| crystal | space group | functional | remark | most imaginary phonon frequency [cm-1] | highest phonon frequency [cm-1] | highest longitudinal phonon frequency at gamma [cm-1] |
|---|---|---|---|---|---|---|
| orthorhombic SrCaZr2O6 | Cmmm, no. 65 | r2SCAN | has imaginary modes | -178 | 816 | 768 |
| orthorhombic YCuSnSe3 | Cmcm, no. 63 | r2SCAN | has imaginary modes | -60 | 221 | 221 |